Computed values

When BL Bi4Te3Se3 is calculated with r²SCAN+rVV10, the normal stiffness is 34.0 GPa/nm, the shear stiffness is 15.6 GPa/nm and the gap between the layers' outermost nuclei is 2.94 Å.
When Ru(0001) bonded to rock salt-structured MgO(110) is calculated with r²SCAN+rVV10 with HSE06 band edges, the electron barrier is 3.13 eV.
We ran DFT (r2SCAN) on TaON (C2/m) and found that its density is 8.68 g/cm³, its energy above competing phases is 44 meV/atom and its cohesive energy is 7.30 eV/atom.
We ran r²SCAN+rVV10 on an Ag3Sn(100)/bcc W(110) stack and found that its work of separation is 3.23 J/m², its shortest distance across is 2.77 Å and its contact potential is -0.418 eV.
We ran r²SCAN+rVV10 on a LaPb3(100)/Au(111) stack and found that its work of separation is 2.16 J/m², its shortest distance across is 2.85 Å and its contact potential is -1.92 eV.
We ran r²SCAN+rVV10 with HSE06 band edges on P4/nmm NdSF(001) on Fd-3m Ge(100) (remark: 4f levels left out) and found that its valence offset (film less substrate) is -2.47 eV and its conduction offset (film less substrate) is -1.09 eV.
We ran r²SCAN+rVV10 on a ScPdSb(110)/YPO4(100) stack and found that its work of separation is 1.47 J/m², its shortest distance across is 2.09 Å and its interface dipole is 0.265 eV.
We ran r²SCAN+rVV10 on a K2PtCl4(100)/CuInSe2(101) stack and found that its work of separation is 0.183 J/m², its shortest distance across is 3.25 Å and its interface dipole is -0.729 eV.
We ran DFT (r2SCAN) on a (011)-oriented surface of InB3O6 (Ibam, no. 72) and found that its surface energy is 0.38 J/m².
When an Al(100)/Mo(100) stack is calculated with r²SCAN+rVV10, the work of separation is 4.59 J/m², the shortest distance across is 2.63 Å and the contact potential is 0.328 eV.
When an Au(100)/RuSb2(101) stack is calculated with r²SCAN+rVV10 (remark: this method failed a lab check: work of separation), the work of separation is 2.20 J/m².
We ran r²SCAN+rVV10 with HSE06 band edges on NaBr(100)/LaP(100) and found that its valence offset (film less substrate) is -3.26 eV and its conduction offset (film less substrate) is 2.00 eV.
We ran r²SCAN+rVV10 on a TaRu(101)/Cu3TaS4(110) stack and found that its shortest distance across is 2.41 Å and its interface dipole is -0.982 eV.
When ScSe(100)/Sb2Se3(100), lattice match 2 is calculated with r²SCAN+rVV10 with HSE06 band edges (remark: this method failed a lab check: a barrier's change between two metals on one substrate), the electron barrier is 0.0467 eV and the hole barrier is 1.29 eV.
We ran r²SCAN+rVV10 on a TaRu(101)/Cu(110) stack, lattice match 2 and found that its work of separation is 3.83 J/m², its shortest distance across is 2.51 Å and its contact potential is 0.0895 eV.
When a Cr(100)/V(100) stack is calculated with r²SCAN+rVV10, the work of separation is 5.46 J/m², the shortest distance across is 2.57 Å and the contact potential is -0.0233 eV.
When Ag(111) bonded to rhombohedral oxyfluoride-structured YOF(0001) is calculated with r²SCAN+rVV10, the spacing is 2.70 Å.
We ran r²SCAN+rVV10 with HSE06 band edges on tetragonal BaTiO3(100)/BaSnO3(110), lattice match 3 and found that its valence offset (film less substrate) is 0.478 eV and its conduction offset (film less substrate) is 1.18 eV.
When a Ta(110)/Ni3S2(01-12) stack is calculated with r²SCAN+rVV10, the work of separation is 3.83 J/m², the shortest distance across is 2.45 Å and the contact potential is -0.0966 eV.
When YMg(110)/SiC(110) [F-43m] is calculated with r²SCAN+rVV10 with HSE06 band edges (remark: this method failed a lab check: a barrier's change between two metals on one substrate), the electron barrier is 0.732 eV and the hole barrier is 1.49 eV.
We ran r²SCAN+rVV10 on a MgBe2N2(0001)/ZnGeO3(0001) stack and found that its work of separation is 1.53 J/m², its shortest distance across is 1.98 Å and its interface dipole is 0.657 eV.
When CuAu(101) on ZrO2-ended BaZrO3(001) (cubic perovskite structure) is calculated with r²SCAN+rVV10, the spacing is 2.33 Å.
We ran r²SCAN+rVV10 with HSE06 band edges on Au(100)/Sr2TiO4(001) (remark: this method failed a lab check: a barrier's change between two metals on one substrate) and found that its electron barrier is 1.58 eV and its hole barrier is 1.95 eV.
When the AlAs/GaP heterojunction, (110) orientation, at the in-plane lattice constant of GaAs0.375P0.625 is calculated with HSE06 + spin-orbit coupling, the electron barrier from the first layer into the second is 0.482 eV, the hole barrier from the first layer into the second is 0.0515 eV, the calculated first layer's gap is 1.60 eV and the calculated second layer's gap is 2.13 eV.
When a SrRuO3(100)/ScPt(110) stack is calculated with r²SCAN+rVV10, the work of separation is 3.09 J/m², the shortest distance across is 1.88 Å and the contact potential is 1.19 eV.
When R-3 Y6WO12(11-20) on C2/m Ga2O3(100) is calculated with r²SCAN+rVV10 with HSE06 band edges, the valence offset (film less substrate) is 1.58 eV and the conduction offset (film less substrate) is 1.83 eV.
When Ir2Ta2Sr (I4/mmm, no. 139) is calculated with DFT (r2SCAN), the shear modulus is 60 GPa and the Young's modulus is 157 GPa.
We ran a dielectric-dependent hybrid + spin-orbit coupling on Ba0.5Ca0.5Hf0.25Sn0.75O3/KNbO3 on KNbO3(001) (remark: this method failed a lab check: barrier for electrons) and found that its electron barrier from the first layer into the second is -1.77 eV.
When wurtzite ZnSe (P6_3mc, no. 186) is calculated with DFT (r2SCAN), the net magnetic moment is 0.00 μB per atom.
When a Hf3Si2(100)/LaAsTe(001) stack is calculated with r²SCAN+rVV10, the shortest distance across is 2.39 Å and the interface dipole is -0.0662 eV.
We ran r²SCAN+rVV10 on a Ni2Si(001)/KBrO3(11-20) stack (remark: this method failed a lab check: work of separation) and found that its work of separation is 1.62 J/m².
We ran HSE06 + spin-orbit coupling on the In0.4375Al0.5625As0.4375P0.5625/InAlP (In fraction 0.75) heterojunction, (001) orientation, at the in-plane lattice constant of GaAs and found that its electron barrier from the first layer into the second is -0.0327 eV, its hole barrier from the first layer into the second is 0.0310 eV, its calculated first layer's gap is 2.00 eV and its calculated second layer's gap is 2.00 eV.